First-principles data

Calculations on trigonal InAl<sub>2</sub>N<sub>3</sub> [P3m1] with r²SCANh yield a calculated direct band gap of 2.272 eV.

With DFT (PBE), we obtain for Y2Sc3N5 [Immm] (remark: doubtful: the gap is so narrow that the bands may be crossed or inverted) a calculated direct band gap of 0.471 eV.

Calculations on trigonal TiSn<sub>2</sub>S<sub>6</sub> [P-3m1] (+2.4% biaxial strain in the (0001) plane) with DFT (r2SCAN) yield a calculated direct band gap of 0.575 eV.

With HSE06@PBE, we obtain for monoclinic AlTaO<sub>4</sub> [C2/c] (+1.5% biaxial strain in the (001) plane) a calculated direct band gap of 5.394 eV.